First-principles data

rVV10 gives Nb8Rh (space group I4/mmm) a formation energy of -0.14 eV/atom.
RPA@r2SCAN predicts that BaRu3Ni2 (space group P6/mmm, No. 191) (remark: doubtful: it includes the strain energy of another functional's geometry) has a formation energy of 0.40 eV/atom.
rev-vdW-DF2 predicts that MoTiTe4 (space group P-6m2) has a formation energy of -0.42 eV/atom.
r2SCAN+rVV10 gives TiIrCoRu (space group F-43m, No. 216) (remark: doubtful: it includes the strain energy of another functional's geometry) a formation energy of -0.19 eV/atom.